Computed values

formula	space group	case	functional	mean distance to the nearest neighbour [Å]	distance between the film's outermost nuclei [Å]	shortest distance between two atoms [Å]
KNi2Sb2P2	No. 71	(100)-oriented surface, t_film = 15.7 Å	r²SCAN	2.439	14.40	2.124